Simulation summary

## SbNiF₆ (#148), P = 1.5 GPa
PBEsol results
DOS within ~0.2 eV of EF: 0.303 states/eV per atom
spin polarisation of the electronic states near the Fermi level: -72.69 %
maximum local spin moment: 1.468 μB